DFT results

Q: What does scalar-relativistic r2SCAN give for the lanthanum–lead neutral-atom pair in isolation (lowest electronic state found, spin-unrestricted)?
A: The net number of unpaired spins at a separation of 1.8 Å is 1, the net number of unpaired spins at a separation of 2 Å is 1, the net number of unpaired spins at a separation of 2.2 Å is 1, the net number of unpaired spins at a separation of 2.4 Å is 1 and the net number of unpaired spins at a separation of 2.6 Å is 1.